DFT results

compound; case; theory; remark; harmonic frequency [cm^-1]
(101)-oriented alpha-cristobalite SiO₂ with 4.9 Q3 Si-OH surface sites per nm²; "band of the O-H stretch of hydrogen-bonded OH bonded to Ge (mixed with the O-H stretch of hydrogen-bonded OH bonded to Si; the lower in wavenumber of 2 such; one mode per cell) at the reacting site before the step Ge-O-H* + HfCl4 → Ge-O-HfCl3* + HCl (earlier: GeCl4 binds at O-H and loses Cl as HCl, then H2O replaces the grafted group's Cl with OH, releasing HCl (three times)), 1.6 nm² cell"; rev-vdW-DF2; such values missed their lab check in r2SCAN+rVV10; 3201